First-principles data

At the r2SCAN on r2SCAN+rVV10 geometries level, a Br atom (in Br3Si; bonded to Si, and to Al of the surface; one of 3 alike) of reacted SiBr4 (split into Br3Si (on Al and O) and Br (on Al)) on bare α-Al2O3 (0001) substrate (θ = 0.73 nm⁻²) (remark: other products may be lower) shows an initial-state Bader charge of Br (no core hole) of -0.67 e, a Br Bader charge (core-hole state, incl. hole charge) of 0.04 e, an increase in the adsorbate's Bader electron population with the core hole (an overestimate of the charge transfer) of 0.19 and a range of initial-state Br 3d5/2 core-level shifts among like atoms (max − min) of 0.07 eV.